r²SCAN with a full core hole gives an O atom (of a hydroxyl; neighbours In at 2.20 Å (which has 6 O), In at 2.22 Å (6 O); H at 0.974 Å; 0.97 Å from the defect) at interstitial H (charge +1; as a hydroxyl; nearest metals Ga at 2.6 Å, In at 2.7 Å, In at 2.7 Å, Zn at 3.2 Å and Ga at 3.2 Å) in amorphous In-Ga-Zn oxide (In:Ga:Zn = 2:3:1) (1 eV broadening, energy scale calibrated to ZnO's measured peak) (remark: such values missed their lab check; a learned potential made the glass; includes a lasting rearrangement of the glass) an oxygen K-edge photoabsorption onset (defined by σ reaching 0.25 Mb) of 533.26 eV, an absorption-weighted mean photon energy ⟨E⟩ at the O K edge from 528 to 548 eV of 538.87 eV, an O K-edge NEXAFS peak position (1st of 2) of 535.5 eV and an O K-edge photoabsorption peak location (no. 2 of 2) of 538.0 eV.
PBEsol on rescaled r²SCAN geometries gives the F_Ni–O_Ni defect pair, with both F and O off-center, in NiAl [Pm-3m, cubic] (CsCl type structure, 108-site supercell, 4.52 Å apart, on lattice sites 4.96 Å apart, sharing no host neighbours, F beside 2 Al, O beside 4 Al and 1 Ni) (remark: not checked against measurements; may include binding to the vacancies beside the guests; the interaction reaches far, so further shells and periodic images may matter) an Eb (positive if bound) of 0.176 eV.